First-principles data

With HSE06 (partly with r2SCAN force constants) + T-matrix and Boltzmann transport, we obtain for the Fe_C defect in 4H-carborundum (P6_3mc) (4H host, Fe shifted off the k-type C site on relaxation, q = +2 with 2 unpaired e⁻, scattering by free electrons and holes ignored, orientation-averaged) (remark: the same calculation in r2SCAN missed its lab check on dopants that give free carriers; the defect's scattering is probably a little low; leaves out scattering by the defect's spin or reorientation; may not be converged in the phonon mesh; from a small supercell, whose images affect the defect strongly) a number density of defects degrading the 300 K lattice thermal conductivity by 10% of 1.6e+18 per cm³ and a number density of defects degrading the 300 K lattice thermal conductivity by 50% of 3.4e+19 per cm³.